With HSE06, we obtain for the Σ3 [1-10] asymmetric tilt CSL boundary joining the (55-1) and (117) planes in diamond-cubic silicon (remark: from thin grains and few k-points, so it can be tenths of an eV off; the two grains' band edges are offset, which narrows the gap; may depend on the cell's size) a computed band gap of 0.71 eV, an E<sub>HO</sub> − E<sub>VBM</sub>(bulk) of 0.27 eV and a lowest unoccupied state relative to the bulk CB minimum of -0.12 eV.